Computed values

In4Mg7La3 (C2/m, #12), (100) face | r²SCAN+rVV10 | specific surface energy 1.09 J/m^2
Si2BP (I-42d, #122), (111) face | r²SCAN+rVV10 (remark: may be polar) | specific surface energy 2.03 J/m^2
Ru3Hf5 (P4/mmm, #123), (110) face | r²SCAN | specific surface energy 2.09 J/m^2
GaCuGeTe4 (I-4, #82), (112) face | r²SCAN (remark: may be polar) | specific surface energy 0.42 J/m^2
SnAg6Mg (Pmm2, #25), (012) face | r²SCAN | specific surface energy 0.84 J/m^2
Ga5As3S3 (Cm, #8), (110) face | r²SCAN+rVV10 (remark: may be polar) | specific surface energy 0.87 J/m^2
InZr3 (Pm-3m, #221), (211) face | r²SCAN+rVV10 | specific surface energy 2.05 J/m^2
ZrHf4C4 (P-1, #2), (1-20) face | r²SCAN | specific surface energy 1.94 J/m^2
Co4Be3B (P4/mmm), (001) surface | GGA-PBEsol | specific surface energy 2.95 J/m^2
NiCa8 (Fm-3m, #225), (331) face, no spin | r²SCAN (remark: perhaps lowered by a distortion) | specific surface energy 0.50 J/m^2
Mg2CaF6 (P42/mnm, #136), (110) face | r²SCAN | specific surface energy 0.67 J/m^2
MgCdGe2P4 (I-4), (121) surface | r²SCAN | specific surface energy 0.86 J/m^2
Ag2MoCl6 (R-3), (10-17) surface | r²SCAN+rVV10 | specific surface energy 0.26 J/m^2
Ni5CaSi2 (Immm, #71), (110) face, no spin | r²SCAN | specific surface energy 1.67 J/m^2
TlSb (C2/m, #12), (401) face | r²SCAN | specific surface energy 0.20 J/m^2
pyrochlore Ti2Y2O7 (Fd-3m, #227), (111) face | r²SCAN | specific surface energy 1.26 J/m^2